Calculated properties

At the r²SCAN level, an O atom (bonded to 1 In, 1 Ga and 2 Zn; 2.13 Å from the defect) at interstitial H (charge -1; as a hydroxyl; nearest metals Ga at 2.4 Å, Ga at 2.4 Å, Zn at 2.6 Å, Ga at 3.2 Å and Ga at 3.3 Å) in a-InGaZnO₄ (cooling rate 3 K/ps) (remark: such values missed their lab check; a learned potential made the glass; it may ionize in a larger cell; metals trap two of the electrons, and in HSE06 such forms are almost never as stable as charge +1) shows a quadrupole coupling C_Q of ¹⁷O of 2.31 MHz and a field-gradient asymmetry η of 0.84.
According to r²SCAN, an In atom (bonded to 6 O; 3.86 Å from the defect) at an O vacancy with one H 2.5 Å away (charge -1; as H on metal; the missing O was bonded to 2 In, 1 Ga and 1 Zn; the metals nearest to the vacant site are In at 1.8 Å, In at 1.9 Å, In at 2.7 Å, In at 3.3 Å and Ga at 3.6 Å) in amorphous oxide with a metal composition of In:Ga:Zn = 5:1:3 (remark: such values missed their lab check, which had only other elements; a learned potential made the glass; it may ionize in a larger cell; metals trap two of the electrons, and in HSE06 such forms are almost never as stable as charge +1) has a quadrupole coupling C_Q of ¹¹⁵In of 222 MHz and a field-gradient asymmetry η of 0.51.
According to PBEsol on r²SCAN geometries, Cd migration by the vacancy mechanism in PtAl2 (Fm-3m) (on Al's site, paired with a vacancy of Al, rich limits set by the pure elements or spontaneous vacancies, ignoring other compounds) (remark: the same calculation in r2SCAN missed its lab check; diffusion in real samples may be far faster) has an activation energy of diffusion with equilibrium vacancies (Pt-rich) of 2.00 eV and an activation energy of diffusion with equilibrium vacancies (Al-rich) of 3.30 eV.
At the one-shot HSE06 on r²SCAN+rVV10 orbitals and geometries level, a freestanding anatase (I41/amd) TiO₂ (101) slab with 6 cation layers (dopants in the second cation layer: 2 Sc for Ti and 1 O vacancy in a bare 2×1 cell of 39 Å²) (remark: not checked against measurements) shows a solution energy (taking up bixbyite Sc2O3 and giving off rutile TiO2) of 0.922 eV per Sc.
According to BEEF-vdW on rev-vdW-DF2 geometries, an ordered monolayer of the carboxylic acid C12H24O2 (R-COOH → RCOO* + ½ H2, R = undecyl) on unfunctionalized NiAl(110) (remark: this kind of calculation missed its lab check) has a packing density with the lowest energy per molecule (out of 3.46 and 4.33) of 4.33 molecules/nm².
According to HSE06 on r²SCAN+rVV10 geometries, single-layer α-In₂Se₃-structured Ga₂S₂Se with atomic planes S/Ga/S/Ga/Se from the bottom up (coherent reversal path at constant lattice, polar (tetrahedral site at bottom) form) (remark: not checked against measurements; not at this method's own saddle) has a switching barrier (from the polar form) of 65.30 meV per 5-atom cell.
According to HSE, a Si vacancy with added H near the interface of nitrided SiO2 on 4H-SiC(11-20) (2.2 Å into the 4H-SiC from interface 1) (remark: one site in one model; a broken-symmetry spin state; this method missed its lab check) has an isotropic C-13 hyperfine coupling of the atom with the most spin (charge state 0) of 101.1 MHz.
At the r²SCAN molecular dynamics level, the recoil ejection of Cl from the surface of surface obtained by adding 6.3 HCl units per nm² to clean Ge(100) with p(2×2) dimer buckling (1.28 nm² slab at 0 K, outermost Cl with 1 bond to substrate Ge, launched at 4.796 eV along the outward normal, single run) shows a magnetic moment within the Cl's atomic spheres (at 10.31 fs) of 0.00 μB, a magnetic moment within the Cl's atomic spheres (at 22.77 fs) of 0.00 μB, a magnetic moment within the Cl's atomic spheres (at 38.17 fs) of 0.00 μB, a magnetic moment within the Cl's atomic spheres (at 55.77 fs) of 0.36 μB, a magnetic moment within the Cl's atomic spheres (at 77.77 fs) of 0.45 μB and a magnetic moment within the Cl's atomic spheres (at 106.37 fs) of 0.47 μB.
According to rev-vdW-DF2//r²SCAN+rVV10, the ligand transfer F* + SiHCl(CH3)2 → Cl* + SiHF(CH3)2, which hands Cl to the added Hf atom (originally bonded to 6 F) on HfF₄(100) with an extra HfF₄ formula unit (1.52 nm² supercell) (remark: not checked against measurements) has an energy of the most strongly bound state found (relative to the separated reactants) of -0.92 eV and a reaction energy (from the most strongly bound state found to the separated products) of 0.83 eV.
At the rev-vdW-DF2 level, an ordered monolayer of the thiol C6H6S (R-SH → RS* + ½ H2, R = phenyl) on clean Ta-terminated θ-TaN(0001) (remark: not checked against measurements; the uncoated surface has a lower, rebuilt form; a small difference, which magnifies errors; at one density or more, a ring has leant over, and binds through its carbons) shows a reaction energy per added molecule (on going from 3.36 to 3.84 per nm², negative if favourable) of -2.6 eV and a reaction energy per added molecule (on going from 3.84 to 4.48 per nm², negative if favourable) of -0.8 eV.
According to r²SCAN, the O vacancy next to an Al-on-Si substitution in zircon-type ZrSiO₄ (lowest-energy structure taken separately for each charge) (remark: not checked against measurements) has a relaxation volume (charge 0) of 1.7 Å³.
According to r²SCAN, In-doped ZnSe (F-43m, 6.25% of Zn sites substituted, 1.4×10²¹ cm⁻³) (periodically repeated neutral dopants, lattice constants fixed at the undoped r2SCAN values, no SOC) (remark: not checked against measurements; its carriers are neither clearly free nor bound) has a magnetic moment per dopant of 0.86 μB, a magnetic moment on In of 0.26 μB and a magnetic moment on In's neighbors of 0.31 μB.
At the PBEsol ΔSCF on HSE06 geometries level, an N atom (bonded to 1 H at 1.04 Å and 3 Si at 1.79 to 1.90 Å; 5.2 Å from the defect's centre; 1.6 Å into the amorphous Si3N4 from the interface) at an N vacancy (charge +1; 1.2 Å into the amorphous Si3N4 from the interface) in a stack of Si₃N₄/Si(111) (remark: atoms' shifts narrowly missed their lab check; one small model of the interface; atoms move off their sites) shows a core-level N 1s binding-energy shift (relative to the mean line inside the amorphous Si3N4 without the defect) of 1.94 eV, an initial-state part of the N 1s shift (relative to the mean line inside the amorphous Si3N4 without the defect) of 2.13 eV and a final-state (screening) part of the N 1s shift (relative to the mean line inside the amorphous Si3N4 without the defect) of -0.19 eV.
According to GGA-PBEsol, random substitution of tungsten by palladium in wolfram (Im3̄m) (concentration of 3.0 per 100 host sites) has a typical distance from Pd to the nearest Pd of 5.34 Å, a typical distance from Pd to the nearest W of 2.74 Å and a typical distance from W to the nearest W of 2.70 Å.
According to RPBE, an O vacancy close to the SiO₂/Si₀.₅Ge₀.₅(001) interface, with unstrained Si₀.₅Ge₀.₅ (0.1 Å into the Si0.5Ge0.5 from interface 1, total charge 0, reaction: Si-Si + H2 → Si-H + H-Si) (remark: one path at one site in one model; not checked against measurements) has a reverse barrier of 1.61 eV.
According to HSE, P on Ga's site in zinc-blende GaP (F-43m) (charge -1, spin 1/2, about C3v symmetry) has a net spin on all the Ga atoms of 0.14 electrons and a net spin on all the P atoms of 0.86 electrons.
According to harmonic transition-state theory on optB88-vdW//rev-vdW-DF2, the decomposition of adsorbed Ir(CH₂CHCH₂)₃ to adsorbed Ir(CH₂CHCH₂)₂ and CH₂CHCH₂ over the iridium (211) surface with 2.2 preadsorbed CH₂CHCH₂ per square nanometer (supercell area of 1.82 nm²) (remark: the same calculation in rev-vdW-DF2 missed its lab check on clean surfaces' barriers; may be too fast, as any rise to the separated fragments isn't counted) has a log10 of the forward rate constant in s⁻¹ (200 °C) of 11.1, a log10 of the forward rate constant in s⁻¹ (300 °C) of 11.5, a log10 of the forward rate constant in s⁻¹ (400 °C) of 11.8 and a log10 of the reaction probability per collision from the gas (300 °C, if the layer doesn't block it) of 0.0.
According to a mean-field microkinetic model on optB88-vdW//rev-vdW-DF2 (worse than guessing on published processes), thermal ALD of Mo on Mo(110) using Mo(CO)₆ and CH₃CH(CH₃)OH (doses: 10 Pa for 2 s then 100 Pa for 10 s, with 5 s purges) (remark: this model missed its lab check; the model has no sink for the precursor's carbon, so any that stays limits growth; saturation is unsure, as dense layers rebuild the surface; unlimited, CVD-like growth from an endless supply of gas, with solid C favoured) has a net Mo growth per cycle (200 °C) of 250 atoms/nm².
At the LAK ΔSCF on r²SCAN geometries level, an O atom (of a hydroxyl; neighbours Zn at 2.18 Å (which has 5 O), In at 2.27 Å (6 O), In at 2.37 Å (6 O); H at 0.970 Å; 0.97 Å from the defect) at interstitial H (charge -1; as a hydroxyl; nearest metals In at 2.4 Å, Zn at 2.5 Å, In at 2.7 Å, In at 2.9 Å and In at 2.9 Å) in amorphous In-Zn oxide (In:Zn = 5:1) (remark: a learned potential made the glass; it may ionize in a larger cell; metals trap two of the electrons, and in HSE06 such forms are almost never as stable as charge +1; without the cell's charged background, about 0.2 eV higher per unit of positive charge) shows a core-level O 1s binding-energy shift (relative to its element's mean in the defect-free film) of 1.44 eV.
According to r²SCAN ΔSCF on r²SCAN+rVV10 geometries, a C atom (bonded to 3 H and N; one of 6 alike) of intact adsorbed SiH(NMe2)3 on bare RuAl(110) (coverage 1.00 per nm²) (remark: not checked against measurements; at best metastable, as a reacted form is lower; the hole is probably overscreened in this small cell) has a core-level C 1s binding-energy shift (relative to C bonded to 3 H and N in gaseous SiH(NMe2)3, after adding the adsorbate-free surface's work function) of -0.35 eV.
At the HSE06 ΔSCF on r²SCAN+rVV10 geometries level, a C atom (in C10H12HfLaO3; bonded to H, 2 C and La; one of 10 alike) of the adsorbed product of the step Hf-O-H* + LaCp3 → Hf-O-La(C5H5)2* + CpH (earlier: HfCl4 binds at O-H and loses Cl as HCl, then H2O replaces the grafted group's Cl with OH, releasing HCl (three times)) on (101) face of alpha-cristobalite SiO₂ carrying 4.9 hydroxyls per square nanometre as single silanols (adsorbate coverage of 0.61 per nm²) (remark: not checked against measurements; the product may have lower forms; less sure, as electrons probably drifted into a level that the hole pulls down) shows a core-level C 1s binding-energy shift (relative to C bonded to H, 2 C and La in gaseous LaCp3) of 0.08 eV.
At the DD-r²SCAN level, a Pb-on-Zn substitution in B4 zinc(II) oxide (net magnetization 1 μB (q = +1), 0 μB (q = 0)) shows a mass-weighted displacement ΔQ between the charge states (+1/0) of 1.92 amu^½ Å and a largest displacement of an atom between the charge states (+1/0) of 0.23 Å.
According to HSE06 ΔSCF on r²SCAN+rVV10 geometries, a surface O atom (bonded to 4 La; 0.7 Å below the adsorbate-free surface's top heavy atom) beside intact adsorbed hexafluoroacetylacetone (enol) on adsorbate-free hexagonal La₂O₃(0001) (adsorbate coverage of 0.83 per nm²) (remark: its lab check passed, but had no case like this; the substrate's O line converged slowly; a little less sure, as it converged slowly) has a core-level O 1s binding-energy shift (relative to the substrate's own line) of -0.07 eV.
According to HSE, the N vacancy next to a Be-on-Ga substitution in wurtzite gallium(III) nitride (P6₃mc) (net magnetization 1 μB (q = +1), 0 μB (q = 0)) (remark: one charge is never the lowest (negative U); such barriers missed their lab check, and real ones can be far lower) has a classical capture barrier from the configuration-coordinate curves (electron capture at charge +1) of 0.47 eV, a Marcus capture barrier (electron capture at charge +1) of 0.51 eV, a classical capture barrier from the configuration-coordinate curves (hole capture at charge 0) of 0.00 eV and a Marcus capture barrier (hole capture at charge 0) of 0.00 eV.
At the HSE level, the W vacancy next to an O-on-Se substitution in 2H-tungsten(IV) selenide (P6₃/mmc) (2H polytype, at the measured lattice, charge -1, Cs symmetry, local vibrational mode: the 2nd highest of 4, an asymmetric W-O-W stretch) (remark: the ground state's spin is unsure) shows a harmonic wavenumber of 461 cm-1.
At the DD-PBE0 on HSE06 geometries level, a La-on-Hf substitution next to a C-on-O substitution in m-hafnium dioxide (charge +2, spin 1/2, on the O site with 3 Hf at a mean 2.08 Å, about C1 symmetry, nucleus: O with 4 Hf at 2.10 to 2.23 Å, 2.65 Å from the atom with the most spin) shows an isotropic ¹⁷O hyperfine coupling a of -10.7 MHz, an axial ¹⁷O hyperfine coupling b (A∥ = a + 2b) of -2.94 MHz, a quadrupole coupling eQVzz/h of ¹⁷O of -1.00 MHz and a net spin on the atom (in its Voronoi cell) of 0.022 electrons.
At the r²SCAN level, F on O's site next to interstitial H in rhombohedral LaAlO3 (R-3c) (charge 0) shows a Bader charge of Al (one atom 1.9 Å from the defect's centre) of 2.50 e, a Bader charge of Al (one atom 2.2 Å from the defect's centre) of 2.52 e, a Bader charge of La (one atom 2.5 Å from the defect's centre) of 2.10 e, a Bader charge of O (one atom 2.5 Å from the defect's centre) of -1.56 e, a Bader charge of O (mean over 2 atoms 2.6 Å from the defect's centre) of -1.56 e and a Bader charge of La (one atom 2.6 Å from the defect's centre) of 2.10 e.
At the HSE level, an Al-on-B substitution next to an Al-on-B substitution in h-boron nitride (P6₃/mmc) (at the measured lattice, charge +1, spin 1/2, about C2 symmetry, nucleus: B with 3 N at 1.41 to 1.43 Å, 1.41 Å from the atom with the most spin) (remark: in a test radical the isotropic part was over 25% off the all-electron value) shows an isotropic ¹¹B hyperfine coupling a of -23.7 MHz and an axial ¹¹B hyperfine coupling b (A∥ = a + 2b) of 3.34 MHz.
According to HSE, a Gd-on-Si substitution in alpha-trisilicon tetranitride (6c site, 4 nitrogen neighbours, average distance 1.74 Å, chemical potentials fixed at the pure-element values) (remark: an unsure finite-size correction; the guest's 4f shell is frozen; not checked against measurements) has a formation energy with Fermi level at valence band top (charge -5) of 28.66 eV.
At the r²SCAN on HSE06 geometries level, a Hg-on-Ge substitution in rutile germanium oxide (charge -1, spin 1/2, about D2h symmetry, nucleus: O with 2 Ge at 1.78 Å and 1 Hg at 2.15 Å, 2.15 Å from the atom with the most spin, mean of 2 alike) shows a quadrupole coupling eQVzz/h of ¹⁷O of 6.67 MHz and a net spin on the atom (in its Voronoi cell) of -0.007 electrons.
According to DD-PBE0 on HSE06 geometries, O on N's site next to Zr on Al's site in wurtzite AlN (P63mc) (charge 0, spin 1, about Cs symmetry, nucleus: Al with 4 N at 1.87 to 1.91 Å, 2.9 Å from the atom with the most spin, mean of 2 alike) (remark: the ground state is unsure; the isotropic part lacks core polarization) has an isotropic ²⁷Al hyperfine coupling a of 6.53 MHz and an axial ²⁷Al hyperfine coupling b (A∥ = a + 2b) of 0.69 MHz.
According to r²SCAN, Sb on Nb's site in amorphous Ni60Nb40 (mean over sites) (remark: not checked against measurements; a learned potential made the glass; only 2 sites gave a value) has a substitution energy (against bulk Sb and bulk Nb) of -0.02 eV.